F (CN = 3) next to Y in HfO2 (t = 2 nm) on a SiO2 IL (tIL = 1.15 nm, dipole = +0.2 V) by HSE06 trap levels in a multiphonon trap-assisted tunnelling and Tsu-Esaki device model => log₁₀ JG (A cm⁻²) -2.69